Computed values

| formula | case | theory | remark | initial-state O 1s binding-energy shift (relative to its element's mean in the defect-free film) [eV] | initial-state O 1s binding-energy shift (relative to the same atom without the defect) [eV] |
|---|---|---|---|---|---|
| a-InGaZnO₄ (low density, 5.24 g/cc) | O atom (bonded to 3 In and 1 Zn; 3.34 Å from the defect) at interstitial H (charge +1; as a hydroxyl; nearest metals Zn at 2.4 Å, In at 2.5 Å, In at 2.7 Å, In at 2.7 Å and Zn at 3.6 Å) | r²SCAN | not checked against measurements; a learned potential made the glass; without the cell's charged background, about 0.2 eV higher per unit of positive charge; with the core hole its sign may differ | 0.47 | 0.24 |